{"compound": "amorphous Si3N4 with surface densities of 4.3 NH2 and 4.3 NH per nm²", "system": "MoO2Cl2 adsorbed on a full inhibitor layer of trichloro(propyl)silane (bound by Si(nPr)Cl3 + H* → SiC3H7Cl2* + HCl; 2.6 per nm²), less one molecule per cell,, 1.16 nm² cell, gas at 10 Pa", "method": "transition-state theory on rev-vdW-DF2//r²SCAN+rVV10", "remark": "not checked against measurements; one patch of a glass that a learned potential made; the slab has a lower form; with estimated vibrations", "log10(equilibrium coverage) of the molecularly adsorbed species at 400 °C, as a fraction of sites and with reactions neglected": -9.8}
{"compound": "a-SiO2 with a surface OH coverage of 4.1 per nm²", "system": "Si2Cl6 adsorbed, 1.45 nm² cell, gas at 10 Pa", "method": "transition-state theory on HSE06-D3(BJ)//r²SCAN+rVV10", "remark": "not checked against measurements; one patch of a glass that a learned potential made; the slab has a lower form", "log10(equilibrium coverage) of the molecularly adsorbed species at 250 °C, as a fraction of sites and with reactions neglected": -4.6}
{"compound": "Ru(0001) (clean surface)", "system": "bis(ethylcyclopentadienyl)ruthenium adsorbed on a full inhibitor layer of benzaldehyde (bound by benzaldehyde → C7H5O* + ½ H2; 2.5 per nm²), 1.57 nm² cell, gas at 10 Pa", "method": "transition-state theory on optB88-vdW//r²SCAN+rVV10", "remark": "not checked against measurements; with estimated vibrations", "log10(equilibrium coverage) of the molecularly adsorbed species at 250 °C, as a fraction of sites and with reactions neglected": -3.6}
{"compound": "W(110) (clean surface)", "system": "dichlorobis(cyclopentadienyl)hafnium adsorbed on a full inhibitor layer of (dimethylamino)trimethylsilane (bound by SiMe3(NMe2) → SiC5H14N* + ½ H2; 2.0 per nm²), less one molecule per cell,, 1.48 nm² cell, gas at 10 Pa", "method": "transition-state theory on optB88-vdW//r²SCAN+rVV10", "remark": "not checked against measurements; with estimated vibrations", "log10(equilibrium coverage) of the molecularly adsorbed species at 250 °C, as a fraction of sites and with reactions neglected": 0.0}